Formula  Space group  Case  Method  Remark  Result
the gas-phase dissociative electron attachment e⁻ + SnClBr3 → SnClBr2 + Br⁻  -  -  ωB97M-V//ωB97X-D3(BJ)  not checked against measurements  thermodynamic threshold energy at 0 K -0.33 eV
film of Al2O3 on SiO2-covered Si(001)  -  Si atom (bonded to 4 O at 1.59 to 1.70 Å; 2.4 Å into the amorphous SiO2 from the Si/SiO2 interface at the channel's upper face) in a stack  HSE06 ΔSCF  atoms' shifts narrowly missed their lab check; one small model of the interface; the frozen core made Si's shifts 12% too large in test molecules; includes this model's interface dipole  Si 2p CLS vs. mean BE inside the Si 4.11 eV
carbon-doped oxide (SiCOH) with one CH3 for every three Si (amorphous Si30C10O55H30 model)  -  one CH4 molecule, at the transition state in the bottleneck of one cell, centered 1.69 Å from the nearest atom of the unperturbed glass, shortest contact H···H 1.99 Å  r²SCAN+rVV10  the glass is a bond-switching model; a lower path may be missing  harmonic wavenumber ν̃ of the highest-frequency guest mode in a rigid glass matrix 3200 cm-1; harmonic vibrational frequency of the guest's 2nd highest mode with the glass atoms frozen 3190 cm-1; 3rd highest harmonic frequency of the guest (host atoms fixed) 3140 cm-1; 4th highest guest harmonic frequency in the frozen-host approximation 3030 cm-1; 5th highest guest harmonic frequency in the frozen-host approximation 1560 cm-1; 6th highest guest harmonic frequency in the frozen-host approximation 1550 cm-1
a free-standing (210) film of 9 cation layers cut from rock salt (Fm-3m) MgO  -  bare  one-shot HSE06 on r²SCAN+rVV10 orbitals and geometries  not checked against measurements; the k-mesh can miss a band edge  EA (bulk band edge, mean of both faces) -0.18 eV
tantalum (Ta)  Im-3m  freestanding 0.23 nm thick membrane with (110) surface orientation, made, 1 atom thick, at 300 K, current in the [1-1-1] direction  RPBE on rescaled r²SCAN geometries  not checked against measurements  ballistic conductance per width G/W at -0.2 eV relative to the Fermi level 7.26 G₀/nm; ballistic conductance per width G/W at -0.1 eV relative to the Fermi level 7.09 G₀/nm; ballistic conductance per width G/W at +0.1 eV relative to the Fermi level 7.39 G₀/nm; ballistic conductance per width G/W at +0.2 eV relative to the Fermi level 7.72 G₀/nm
free pair of neutral lutetium and thallium atoms  -  lowest state found, E_int/Vnn, with Vnn the nuclear repulsion energy  scalar-relativistic r²SCAN  not checked against measurements  screening function Φ(R = 0.45 Å) 0.0414; screening function Φ(R = 0.5 Å) 0.0324; screening function Φ(R = 0.6 Å) 0.0197; screening function Φ(R = 0.7 Å) 0.0127; screening function Φ(R = 0.8 Å) 0.00836; screening function Φ(R = 0.9 Å) 0.00561
In2O3 in the amorphous phase  -  O atom (bonded to 4 In at 2.08 to 2.26 Å), pristine, quenched model 1  LAK on r²SCAN geometries  such values missed their lab check; a learned potential made the glass  ¹⁷O C_Q 1.83 MHz
an adlayer of CHC on Rh(111)  -  1.01 nm² cell  rev-vdW-DF2  the surface itself rearranges  Φ at 7.0 adsorbates per nm² 4.08 eV; q_Bader per adsorbate (average, 7.0 nm⁻²) -0.43 e; Φ at 7.9 adsorbates per nm² 4.22 eV; q_Bader per adsorbate (average, 7.9 nm⁻²) -0.40 e; Φ at 8.9 adsorbates per nm² 3.92 eV; q_Bader per adsorbate (average, 8.9 nm⁻²) -0.40 e
gas-phase dissociation MgHEt⁻ → MgH⁻ + C2H5  -  -  ωB97M-V//ωB97X-D3(BJ)  not checked against measurements; the ion is at best metastable  fragmentation energy at 0 K 1.63 eV
beta-silicon nitride  -  Mg_Si-V_N pair, on N bonded to 3 Si at 1.73 Å on average, magnetization 0 μB per cell at charge -1 and 1 μB per cell at charge -2  DFT-r2SCAN  such values missed their lab check  Franck–Condon shift dFC in charge state -1, from the geometry of charge state -2 0.91 eV; S (q = -1, from the q = -2 geometry) 21; effective phonon energy ħΩ in charge state -1, along the -1/-2 configuration coordinate 36 meV; Franck–Condon shift dFC in charge state -2, from the geometry of charge state -1 0.95 eV; S (q = -2, from the q = -1 geometry) 21; effective phonon energy ħΩ in charge state -2, along the -1/-2 configuration coordinate 39 meV
gas-phase reaction AuCl(NMe3) → AuCl + NMe3  -  -  a collision-limit estimate on r²SCAN-D4//PBE0-D3(BJ)  not checked against measurements  log10 of an upper bound on the high-pressure rate constant in s⁻¹ at 200 °C -5.3; log10 of an upper bound on the high-pressure rate constant in s⁻¹ at 300 °C -1.2; log10 of an upper bound on the high-pressure rate constant in s⁻¹ at 400 °C 1.6
pseudomorphic Ag/ZrN(100) with a clean substrate surface  -  2 atomic layers  r²SCAN+rVV10  -  surface work function 3.95 eV; shortest distance between the first layer and substrate N atoms 2.34 angstrom; Bader charge per atom in the first layer -0.13 e; magnitude of the topmost atomic layer's Hirshfeld magnetic moment per atom (spin only) 0.00 μ_B; Ed − EF of the surface layer -4.36 eV
tetragonal perovskite lead titanate  -  Ni_Pb  r²SCAN with HSE06 band edges  a further charge may be stable; this method missed its lab check  max. stable charge state q 1 e; lowest stable net charge -1 e
CoPdP  P4/nmm  geometry optimized at the r²SCAN level  r²SCAN with spin–orbit coupling  -  ballistic conductance per unit area across the (001) plane 0.218 ×10¹⁵ S/m²; ballistic conductance per unit area across the (100) plane 0.220 ×10¹⁵ S/m²; ballistic conductance per unit area across the (110) plane 0.214 ×10¹⁵ S/m²; ballistic conductance per unit area across the (101) plane 0.223 ×10¹⁵ S/m²; ballistic conductance per unit area across the (111) plane 0.214 ×10¹⁵ S/m²
a single Ta adatom on Ti(0001)  -  -  DFT-PBEsol  the program warned about an electronic state  d_min(adatom–Ti) at the saddle point of the lowest-energy hopping path 2.32 angstrom; transition-state height above the clean surface's topmost atom, for the lowest-barrier hop 1.69 angstrom; Hirshfeld spin moment (absolute value) of the diffusing adatom at the top of the lowest hopping barrier 0.58 μ_B
single Mo atom adsorbed on monolayer 1T-SnS2  -  -  transition-state theory on PBEsol  the same calculation in r2SCAN+rVV10 missed its lab check on barriers; functionals disagree on its spin; the prefactor is assumed, and may be tenfold off  hopping rate per path in the easiest direction at 25 °C 1.7e-17 s⁻¹; hopping rate per path in the easiest direction at 100 °C 1.9e-11 s⁻¹; hopping rate per path in the easiest direction at 250 °C 0.00015 s⁻¹; hopping rate per path in the easiest direction at 400 °C 1.1 s⁻¹
silicon (Si)  -  Ta_Si, charge 0, spin 1/2, about D2d symmetry, nucleus: Si with 4 Si at 2.36 Å, 8.04 Å from the atom with the most spin, mean of 8 alike  DFT-HSE06  -  ∫(ρ↑ − ρ↓) dV over the atom's Voronoi cell 0.001 electrons
surface-bound Nb(CH3)3 on silicon-terminated NbSi2(10-12)  -  -  r²SCAN+rVV10//rev-vdW-DF2  the same calculation in rev-vdW-DF2 missed its lab check; the surface itself rearranges  formation energy w.r.t. Nb(s) + CH4(g) + H2(g) 1.14 eV
free pair of neutral technetium and indium atoms  -  lowest-lying state found, classical elastic scattering, repulsive part of the interaction, vs. relative kinetic energy  scalar-relativistic CCSD(T)  not checked against measurements  momentum-transfer cross section at 100 eV 5.23 Å²; momentum-transfer cross section at 300 eV 3.30 Å²; momentum-transfer cross section at 1000 eV 1.86 Å²; momentum-transfer cross section at 3000 eV 1.02 Å²
Mo(110), with half a layer of O in threefold hollows (2×1)  -  C atom (bonded to 3 H and C) of intact adsorbed EtI, coverage 0.89 per nm²  PBEsol ΔSCF on r²SCAN+rVV10 geometries  not checked against measurements  core-level C 1s binding-energy shift (relative to C bonded to 3 H and C in gaseous EtI, after adding the adsorbate-free surface's work function) -0.98 eV
few-layer WSe2 (N = 3) with an AbA-BcB-CaC stacking pattern  -  stacking written from the bottom layer up, anion sites capitalized, field-effect doping with two symmetric gates, 300 K electronic temperature, no relaxation upon doping  r²SCAN+rVV10  not checked against measurements  carrier fraction in layer 1 (counted from the bottom) at 1×10¹³ cm⁻² electron doping 0.38; carrier fraction in layer 2 (counted from the bottom) at 1×10¹³ cm⁻² electron doping 0.43; carrier fraction in layer 3 (counted from the bottom) at 1×10¹³ cm⁻² electron doping 0.19; carrier fraction in layer 1 (counted from the bottom) at 3×10¹³ cm⁻² electron doping 0.38; carrier fraction in layer 2 (counted from the bottom) at 3×10¹³ cm⁻² electron doping 0.37; carrier fraction in layer 3 (counted from the bottom) at 3×10¹³ cm⁻² electron doping 0.25
low-density non-crystalline InGaZnO4 (mass density 5.53 g/cm³)  -  In atom (bonded to 4 O; to 5 O without the defect; 2.80 Å from the defect) at an O vacancy (charge +2; the missing O was bonded to 3 In and 1 Zn; nearest metals In at 2.2 Å, In at 2.4 Å, In at 2.8 Å, In at 3.3 Å and Zn at 3.5 Å)  LAK on r²SCAN geometries  such values missed their lab check, which had only other elements; a learned potential made the glass; includes a lasting rearrangement of the glass  ¹¹⁵In NMR quadrupolar coupling parameter C_Q -306 MHz
H⁻ formation from gaseous HOI by electron-induced ion-pair dissociation, leaving IO⁺  -  -  B2GP-PLYP-D3(BJ)//ωB97X-D3(BJ)  not checked against measurements  thermodynamic threshold energy at 0 K 13.17 eV
amorphous SiO2 with 4.1 OH per nm²  -  reaction C4H11O2Si* + H* → C4H10 + H2O2Si* at a full inhibitor layer of butyltrihydroxysilane (bound by Si(nBu)(OH)3 + H* → SiC4H11O2* + H2O; 2.8 per nm²), 1.45 nm² cell  transition-state theory on ωB97M-V//r²SCAN+rVV10  r2SCAN+rVV10 missed its lab check on layers' densities and losses; a higher saddle may lie on the way; one patch of a glass that a learned potential made; the slab has a lower form; with estimated vibrations  log10 of the net turnover frequency in s⁻¹ at 150 °C, neglecting competing reactions -17.2; log10 of the net turnover frequency in s⁻¹ at 250 °C, neglecting competing reactions -11.4; log10 of the net turnover frequency in s⁻¹ at 350 °C, neglecting competing reactions -7.5; log10 of the net turnover frequency in s⁻¹ at 450 °C, neglecting competing reactions -4.7